[r²SCAN+SOC] C18H15AgN4O4 (P-1): SOC-corrected r2SCAN band gap = 3.25 eV
[r²SCAN+SOC] Cu2SrSe2 (I4/mmm): SOC-corrected r2SCAN band gap = 1.21 eV
[r²SCAN+SOC] AuBiTl2Br6 (P1): SOC-corrected r2SCAN band gap = 2.20 eV
[r²SCAN+SOC] Zn3(AsO4)2 (P21/c): SOC-corrected r2SCAN band gap = 2.80 eV
[r²SCAN+SOC] CuCa2O2Cl (R-3m): SOC-corrected r2SCAN band gap = 3.14 eV
[r²SCAN+SOC] Al2PbO4 (Ama2): SOC-corrected r2SCAN band gap = 4.23 eV
[r²SCAN+SOC] AcLiNH (P4/nmm): SOC-corrected r2SCAN band gap = 0.70 eV
[r²SCAN+SOC] C14H10N8S2 (P-1): SOC-corrected r2SCAN band gap = 3.04 eV
[r²SCAN+SOC] CsMgInAs2 (C2/m): SOC-corrected r2SCAN band gap = 1.05 eV
[r²SCAN+SOC] BaUHfS6 (P-31c): SOC-corrected r2SCAN band gap = 1.03 eV
[r²SCAN+SOC] Hg4Ag5P8Cl5 (C2/m): SOC-corrected r2SCAN band gap = 1.37 eV
[r²SCAN+SOC] KNa2LaBr6 (R3): SOC-corrected r2SCAN band gap = 4.25 eV
[r²SCAN+SOC] NaZnScS3O12 (R3c): SOC-corrected r2SCAN band gap = 4.95 eV
[r²SCAN+SOC] Ru2Sb3P (Pm): SOC-corrected r2SCAN band gap = 0.00 eV
[r²SCAN+SOC] HfCl4 (C2/c): SOC-corrected r2SCAN band gap = 4.16 eV
[r²SCAN+SOC] TlPdZrLi (F-43m): SOC-corrected r2SCAN band gap = 0.62 eV